Computed values

| Compound | Symmetry | Method | O 2p electron count per atom (filled states) | Barycentre of the filled part of the O 2p band referenced to the valence band edge Ev [eV] |
|---|---|---|---|---|
| B6Ba7O18Ti | #148 | r2SCAN meta-GGA | 5.1 | -2.34 |